the gas-phase ion-pair formation e⁻ + AuCl(CNMe) → Au(CNMe)⁺ + Cl⁻ + e⁻ (CNMe: methyl isocyanide) was studied in PBE0-D3(BJ)//ωB97X-D3(BJ) (remark: not checked against measurements), where its minimum energy thermochemically required for the reaction at 0 K equals 7.61 eV.

Within ωB97M-V//ωB97X-D3(BJ), the dipolar dissociation (DD) channel e⁻ + CCl<sub>3</sub>O → Cl⁻ + [COCl<sub>2</sub>]⁺ + e⁻ (gas phase) (parent molecule: trichloromethoxy radical) (remark: not checked against measurements) is found to have a minimum energy thermochemically required for the reaction at 0 K of 7.17 eV.

Within ωB97M-V//ωB97X-D3(BJ), electron ionization of gaseous Si(CF<sub>3</sub>)Cl with neutral loss of SiCl to leave CF<sub>3</sub>⁺ and 2 free electrons (remark: not checked against measurements) is found to have a minimum energy thermochemically required for the reaction at 0 K of 11.96 eV.

the gas-phase ion-pair formation e⁻ + MoCp(CO) → Mo(CO)⁺ + Cp⁻ + e⁻ was studied in PBE0-D3(BJ)//ωB97X-D3(BJ) (remark: not checked against measurements; a ground state's spin is unsure), where its minimum energy thermochemically required for the reaction at 0 K equals 8.71 eV.

the gas-phase dissociative ionization e⁻ + ZnEtI → ZnI⁺ + C2H5 + 2 e⁻ was studied in B2GP-PLYP-D3(BJ)//ωB97X-D3(BJ) (remark: not checked against measurements), where its minimum energy thermochemically required for the reaction at 0 K equals 11.03 eV.

the gas-phase dissociative electron attachment e⁻ + C4F10 → n-C3F7⁻ + CF3 (parent molecule: decafluorobutane) was studied in PBE0-D3(BJ)//ωB97X-D3(BJ) (remark: not checked against measurements), where its minimum energy thermochemically required for the reaction at 0 K equals 1.86 eV.

Within ωB97M-V//ωB97X-D3(BJ), the gas-phase dissociative electron attachment e⁻ + P(iPr)Cl2 → PCl2⁻ + iPr (remark: not checked against measurements) is found to have a minimum energy thermochemically required for the reaction at 0 K of 1.21 eV.

the reaction AlCl3(AsH3)(g) + e⁻ → AlCl3⁺(g) + AsH3(g) + 2e⁻ was studied in r2SCAN-D4//ωB97X-D3(BJ) (remark: not checked against measurements), where its minimum energy thermochemically required for the reaction at 0 K equals 11.76 eV.

Within r2SCAN-D4//ωB97X-D3(BJ), the gas-phase dissociative electron attachment e⁻ + CH2=CMeCOOMe → CH3C(CH2)C(O)OCH2⁻ + H (parent molecule: methyl methacrylate) (remark: not checked against measurements) is found to have a minimum energy thermochemically required for the reaction at 0 K of 3.33 eV.

Within CCSD(T)//ωB97X-D3(BJ), the dipolar dissociation (DD) channel e⁻ + SOBr<sub>2</sub> → O⁻ + [SBr<sub>2</sub>]⁺ + e⁻ (gas phase) (remark: not checked against measurements) is found to have a minimum energy thermochemically required for the reaction at 0 K of 11.95 eV.

Within r2SCAN-D4//ωB97X-D3(BJ), the gas-phase dissociative electron attachment e⁻ + MoCpH(CO) → MoCp(CO) + H⁻ (remark: not checked against measurements; a ground state's spin is unsure) is found to have a minimum energy thermochemically required for the reaction at 0 K of 2.00 eV.

Within PBE0-D3(BJ)//ωB97X-D3(BJ), dissociative electron attachment to gas-phase CHF<sub>2</sub>Cl yielding H⁻ and CF<sub>2</sub>Cl (remark: not checked against measurements) is found to have a minimum energy thermochemically required for the reaction at 0 K of 3.53 eV.

Within CCSD(T)//ωB97X-D3(BJ), the gas-phase dissociative ionization e⁻ + PCl2(NEtMe) → PCl(NEtMe) + Cl⁺ + 2 e⁻ (remark: not checked against measurements) is found to have a minimum energy thermochemically required for the reaction at 0 K of 16.38 eV.

Within ωB97M-V//ωB97X-D3(BJ), the gas-phase dissociative electron attachment e⁻ + SiMe3(OtBu) → SiMe3⁻ + OtBu (remark: not checked against measurements) is found to have a minimum energy thermochemically required for the reaction at 0 K of 4.21 eV.

Within PBE0-D3(BJ)//ωB97X-D3(BJ), the gas-phase DEA reaction RuH(PF<sub>3</sub>)<sub>4</sub> + e⁻ → Ru(PF<sub>3</sub>)<sub>4</sub>⁻ + H (remark: not checked against measurements) is found to have a minimum energy thermochemically required for the reaction at 0 K of -0.19 eV.

Within PBE0-D3(BJ)//ωB97X-D3(BJ), electron ionization of gaseous RuBr(CO)<sub>2</sub> with neutral loss of RuBr(CO) to leave CO⁺ and 2 free electrons (remark: not checked against measurements; a ground state's spin is unsure) is found to have a minimum energy thermochemically required for the reaction at 0 K of 16.25 eV.